Simulation summary

compound & symmetry & theory & result \\
\hline
C10H14O4Pd & P21/c, No. 14 & r2SCAN+rVV10 & m*_DOS (electrons) 17 m₀; CB effective density of states at 300 K 1.7e+21 cm^-3; ΔE to next CB 0.00 eV; hole effective mass mp* 2.8 m₀; hole DOS effective mass 10 m₀; valence band effective density of states Nv at 300 K 8.2e+20 cm^-3 \\
cesium barium nickel chloride CsBaNiCl6 & I-4m2, No. 119 & r2SCAN+U+rVV10 & total magnetic moment per atom 0.11 μB per atom \\